AgBO2 (C2/c) was studied in N12 (remark: doubtful: it includes the strain energy of another functional's geometry), where its E_form equals -1.55 eV per atom.

The (110) surface of TaMn4Al3 (P4/mmm) (8.5 Å film) was studied in r2SCAN+rVV10, where its computed energy gap equals 0.00 eV.

The neutral V_Mg defect (site 1 of 2) in tetragonal Mg3AgIn12 (P4/mmm) (32 atoms per supercell) was studied in DFT (r2SCAN), where its average nearest-neighbor outward relaxation at the defect site equals -0.052 Å and its largest displacement of a host atom equals 0.105 Å.

Within DFT (r2SCAN), Zn substituting for Pd (site 1 of 3) in Pd3Ni5Ge4 (Pm) (1 in 6) is found to have a unit-cell edge length a of 5.064 Å, a unit-cell parameter b of 3.693 Å, a c-axis lattice parameter of 8.366 Å, an average bond length at the dopant site (13 nearest neighbors) of 2.759 Å and a relative change in mean atomic volume of 0.018 %.

The (100) surface of RhCu2In (I-4m2) (3.9 Å film) was studied in MACE-MPA-0 (machine-learned potential), where its specific surface energy equals 1.12 J/m².

Sb substituting for Bi in BiBO3 (P21/c) (1 in 8) was studied in MACE-MPA-0 (machine-learned potential), where its ΔE_sub equals 0.16 eV.

Within PET-MAD-S 1.6+D3(BJ) (machine-learned potential), tetragonal Mg8S6TeSe (I-42m) is found to have an E_form of -1.59 eV per atom.

Within DFT-PBEsol, a (11-20)-oriented surface of rhombohedral V2IrC (R3m) (5.6 Å slab) is found to have an average DOS within approximately ±0.2 eV of the Fermi level of 1.022 states/eV per atom.

Within DFT-PBEsol, monoclinic AgAlSSe (Cc) is found to have a static k value of 9.0.

Within DFT (r2SCAN), a (11-20)-oriented surface of rhombohedral SrHfP2 (R3m) (11.5 Å slab) is found to have an electron affinity of 3.25 eV.

Within hybrid DFT (HSE06), Cs2Pb2STe2 (C2/m) is found to have a computed width of the largest electronic gap close to EF of 1.338 eV and a computed energy of the lowest unoccupied state relative to the highest occupied state of 1.338 eV.

A neutral Zr vacancy (8-fold site) in Zr3TiO8 (I-42m) (24-atom cell) was studied in HLE16, where its total spin magnetic moment of the cell equals 4 Bohr magnetons and its maximum spin magnetic moment on a single atom equals 0.784 Bohr magnetons.